H2 adsorbed on amorphous HfO2 (6.7 OH per nm²) after chemisorption of Ru(C6H6)(chd) as O-Ru(C6H6)(chd·H)* at O-H* sites, with no ligand released (cell footprint 1.19 nm²) was studied in transition-state theory on optB88-vdW//r2SCAN+rVV10 (remark: not checked against measurements; one patch of a glass that a learned potential made), where its Arrhenius parameter E_a of molecular desorption at 250 °C equals 0.07 eV, its log10 k_des (k_des in s⁻¹) for desorption of the intact molecule at 150 °C equals 12.0, its log10 k_des (k_des in s⁻¹) for desorption of the intact molecule at 250 °C equals 12.1, its log10 k_des (k_des in s⁻¹) for desorption of the intact molecule at 350 °C equals 12.2 and its log10 k_des (k_des in s⁻¹) for desorption of the intact molecule at 450 °C equals 12.3.